{"formula": "amorphous oxide with a metal composition of In:Ga:Zn = 1:3:6", "case": "Zn atom (bonded to 4 O; 3.15 Å from the defect) at an O vacancy holding two H (charge +2; as one H on metal and a hydroxyl; the missing O was bonded to 3 In and 1 Zn; nearest metals In at 2.2 Å, In at 2.4 Å, Zn at 2.5 Å, In at 3.1 Å and In at 3.2 Å)", "xc": "HSE06 on r2SCAN geometries", "remark": "such values missed their lab check; a learned potential made the glass", "⁶⁷Zn C_Q [MHz]": 18.3}
{"formula": "amorphous oxide with a metal composition of In:Ga:Zn = 1:3:2", "case": "O atom (neighbours Ga at 1.78 Å (which has 4 O), Ga at 1.83 Å (4 O), Zn at 2.05 Å (4 O); 2.4 Å from the defect) at interstitial H (charge -1; as H on metal; nearest metals Zn at 1.7 Å, Zn at 1.7 Å, Ga at 2.6 Å, Ga at 3.0 Å and Zn at 3.6 Å)", "xc": "HSE06 ΔSCF on r2SCAN geometries", "remark": "not checked against measurements; a learned potential made the glass; usually not the lowest form at this charge; without the cell's charged background, about 0.2 eV higher per unit of positive charge", "ΔBE(O 1s) relative to the O mean in the defect-free film [eV]": 0.31}
{"formula": "Co segregant at the coincidence interface between Ir(111) and β-Si3N4(0001)", "case": "areal solute density 1/1.60 nm⁻², commensurate 25:3 surface cells, θ = 30°, ε(Si3N4) = 3.2%, 3.2%", "xc": "DFT-r2SCAN", "remark": "not checked against measurements; an idealized interface, with no sites tried inside the Si3N4; the fracture surfaces are metastable; includes a transfer of charge that parted faces wouldn't have", "ΔE_seg^s, bulk Ir substitutional site → Si3N4 fracture surface (negative if segregation is favored) [eV]": 0.43}
{"formula": "a-InZnO (In:Zn = 1:1)", "case": "O atom (bonded to 3 In and 1 Zn; 3.93 Å from the defect) at an O vacancy with one H 3.6 Å away (charge -1; as H on metal; the missing O was bonded to 1 In and 3 Zn; the metals nearest to the vacant site are In at 2.0 Å, Zn at 2.1 Å, In at 2.4 Å, In at 2.6 Å and Zn at 3.1 Å)", "xc": "DFT-r2SCAN", "remark": "such values missed their lab check; a learned potential made the glass; it may ionize in a larger cell; metals trap two of the electrons, and in HSE06 such forms are almost never as stable as charge +1", "¹⁷O NMR quadrupolar coupling parameter C_Q [MHz]": -1.82, "EFG asymmetry parameter η": 0.23}
{"formula": "Si-terminated bare CoSi2(111) surface (outermost trilayer Si-Co-Si)", "case": "F atom (bonded to Mo, and to Si of the surface; one of 3 alike) of intact adsorbed MoF6, adsorption density 0.91 nm⁻²", "xc": "r2SCAN+rVV10", "remark": "partly dissociated, with a bond stretched by over 18%; at best metastable, as a reacted form is lower", "bond length d(F-Mo) [Å]": 2.24, "length of the F-Si bond to the substrate [Å]": 1.69, "perpendicular height above the outermost heavy atom of the adsorbate-free substrate [Å]": 1.4}
{"formula": "O vacancy capturing one H in amorphous In-W-O (In:W = 5:1)", "xc": "DD-PBE0", "remark": "a learned potential made the glass; not checked against measurements; only 6 of 12 sites gave a value", "site-to-site standard deviation of the H incorporation energy into the vacancy from H2 gas, per H, q = +2 (empty) and q = +1 (filled), EF at the CBM [eV]": 0.31}
{"formula": "the aqueous cleavage of the Si-N bond of Si(NHSiH3)2(NH2)-NH2 (a cluster model of silicon nitride) by HF with HCl", "case": "3 further explicit waters, etchant at 1 mol/L, its parts already together, associative path", "xc": "ωB97M-V/SMD//B3LYP-D4", "remark": "this method missed its lab check; the change with temperature is unreliable; ωB97M-V's Si-N barriers are far below those from measured etch rates", "Gibbs free energy barrier at 80 °C (largest rise from the reactants or any preceding minimum) [kJ/mol]": 53.8, "lg(k/s⁻¹) per bond from Eyring theory at 80 °C and c(preassociated etchant) = 1 mol/L": 4.9}
{"formula": "ZrO2(-111) (monoclinic, clean surface)", "case": "surface Zr atom (bonded to 5 O, and to F of the adsorbate; 1.0 Å below the adsorbate-free surface's top heavy atom) beside the adsorbed product of the step WF5* → WF4* + F* (earlier: WF6 dissociates at its bond to F), adsorption density 0.75 nm⁻²", "xc": "r2SCAN+rVV10", "remark": "the product may have lower forms", "min. Zr-O bond distance [Å]": 2.00, "maximum Zr–O bond length [Å]": 2.20, "distance from surface Zr to the bonded F atom of the adsorbate [Å]": 2.12}